Computed values

crystal & space group & method & remark & result \\
\hline
BaZn2O3 & Immm & rigid-ion Morse (force field) & doubtful: it relaxed to a cell whose proportions differ from the given one's by over 8% & average volume per atom 12.9 Å³/atom \\
Sn$_{2}$Zn$_{2}$Se$_{3}$Te & Cm & PET-OMAD-S (machine-learned potential) & - & bulk modulus B 37 GPa \\